Computed values

Crystal; Case; Functional; Remark; Mixing energy relative to isostructural C and Si sheets [meV atom⁻¹]
Si₇C; freestanding sheet; CHGNet 0.3.0 (machine-learned potential); doubtful: the cell and its end members may not have kept one structure; 205.1